Computed values

| crystal | theory | remark | result |
|---|---|---|---|
| Im-3m Na(100) on R-3m CuFeO2(01-12) | r2SCAN+rVV10 | this method failed a lab check: work of separation | work of separation W_sep 1.05 J m-2 |
| Mg(0001)/rock salt-structured KBr(001) interface | r2SCAN+rVV10 | this method failed a lab check: a work of adhesion's change between two substrates | work of separation W_sep 0.200 J m-2; metal–substrate work of adhesion Wa (not exceeding 2σ_metal) 0.203 J m-2; Young–Dupré contact angle 134 degrees |